Calculated properties

[binary-encounter-Bethe (BEB) theory on G0W0 levels//ωB97X-D3(BJ)] gaseous Mg(EtCp)(NH2), name: amido(ethylcyclopentadienyl)magnesium (remark: not checked against measurements): electron energy at which the ionization cross section peaks = 70 eV